Computed values

At the r2SCAN on HSE06 geometries level, the C_Si–P_Si pair in 4H-silicon carbide [P6₃mc] (4H polytype, charge 0, spin 1/2, on the quasi-cubic site of Si and the quasi-cubic site of Si, about C1 symmetry, nucleus: Si with 4 C at 1.88 to 1.89 Å, 2.67 Å from the atom with the most spin) (remark: this charge is never the stable one) shows a net spin on the atom (in its Voronoi cell) of 0.037 electrons.
At the HSE06 level, the Ca_Hf–V_O pair in m-hafnium oxide (charge +1, spin 1/2, on the O site with 3 Hf at a mean 2.08 Å, about C1 symmetry, nucleus: Hf with 7 O at 2.02 to 2.24 Å, 2.12 Å from the atom with the most spin) (remark: this charge is never the stable one) shows a net spin on the atom (in its Voronoi cell) of -0.011 electrons, a net s spin on the atom (in its PAW sphere) of -0.001 electrons, a net p spin on the atom (in its PAW sphere) of -0.001 electrons and a net d spin on the atom (in its PAW sphere) of -0.013 electrons.
At the DD-PBE0 on HSE06 geometries level, the Sc_Hf–Hᵢ pair in ordered Hf₀.₅Zr₀.₅O₂ [Pc] (polar orthorhombic phase, Hf and Zr in alternate (001) planes, charge -1, spin 1/2, about C1 symmetry, nucleus: Zr with 7 O at 2.06 to 2.30 Å, with the most spin) (remark: this charge is never the stable one) shows a net spin on the atom (in its Voronoi cell) of 0.344 electrons.
At the HSE06 level, Ti on La's site in hexagonal La2O3 [P-3m1] (charge 0, spin 1/2, about Cs symmetry, nucleus: La with 7 O at 2.34 to 2.73 Å, 3.42 Å from the atom with the most spin, mean of 2 alike) shows a net spin on the atom (in its Voronoi cell) of 0.001 electrons and a net f spin on the atom (in its PAW sphere) of 0.001 electrons.
According to PBEsol on HSE06 geometries, the N_P–S_P pair in zincblende gallium phosphide [F4̄3m] (charge 0, spin 1/2, about Cs symmetry, nucleus: Ga with 1 N at 2.03 Å and 3 P at 2.37 to 2.40 Å, 3.33 Å from the atom with the most spin) (remark: this charge is never the stable one) has a net spin on the atom (in its Voronoi cell) of 0.045 electrons.
At the DD-PBE0 on HSE06 geometries level, interstitial Ta in α-Al2O3 [R-3c] (charge +1, spin 1, about S6 symmetry, nucleus: Ta with 6 O at 2.15 Å and 2 Al at 2.30 Å, part of the defect and with the most spin) shows a net spin on the atom (in its Voronoi cell) of 1.327 electrons.
At the r2SCAN on HSE06 geometries level, the Ga_Sn–In_Sn pair in rutile tin dioxide [P4₂/mnm] (charge -1, spin 1/2, about Cs symmetry, nucleus: Sn with 6 O at 2.01 to 2.16 Å, 2.16 Å from the atom with the most spin) shows a net spin on the atom (in its Voronoi cell) of -0.007 electrons.
According to DD-PBE0 on HSE06 geometries, the Li_Al–Sc_Al pair in wurtzite aluminum nitride [P6₃mc] (charge -1, spin 1/2, about Cs symmetry, nucleus: Sc with 5 N at 2.03 to 2.78 Å, part of the defect, 2.05 Å from the atom with the most spin) has a net spin on the atom (in its Voronoi cell) of 0.002 electrons.
According to HSE06, the Hf_Si–Mg_Si pair in α-quartz silica (charge -1, spin 1/2, about C1 symmetry, nucleus: Si with 4 O at 1.61 to 1.62 Å, 3.14 Å from the atom with the most spin) (remark: HSE06, which gave the structure, may spread the hole too far) has a net spin on the atom (in its Voronoi cell) of 0.000 electrons.
According to r2SCAN on HSE06 geometries, the Zn_Si–Crᵢ pair in diamond cubic silicon (charge -1, spin 5/2, about C3v symmetry, nucleus: Si with 4 Si at 2.32 to 2.36 Å, 4.83 Å from the atom with the most spin, mean of 3 alike) has a net spin on the atom (in its Voronoi cell) of 0.023 electrons.